Computed values

Compound & Symmetry & Theory & E_f [eV atom⁻¹] & experiment \\
\hline
rhombohedral Al₂Cd₂Hf₈N₅ & R3m & DFT (r2SCAN) & -1.24 & - \\
rhombohedral Al₃GaLa₂ & R3̄m & DFT (r2SCAN) & -0.57 & - \\
TiCoGe & Pnma & DFT (r2SCAN) & -0.57 & - \\
Bi2Te3-type In₂Te₃ & - & r²SCAN+rVV10 & -0.37 & In2Te3 (F-43m): formation enthalpy -191.7 kJ/mol \\